AlBNP in Pmm2 by PW91 -> DOS within ~0.2 eV of EF 0.161 states/eV per atom, average Fermi velocity 8.597 10⁵ m/s
NbWO₄ in Cmmm by LAK -> DOS within ~0.2 eV of EF 0.474 states/eV per atom
ZnGeSi₂N₄ in I4̄, P = 6 GPa by DFT-PBE -> DOS within ~0.2 eV of EF 0.090 states/eV per atom
rock-salt InP in Fm-3m by RPBE -> DOS within ~0.2 eV of EF 0.564 states/eV per atom, average Fermi velocity 6.877 10⁵ m/s, E − EZB 290.1 meV per atom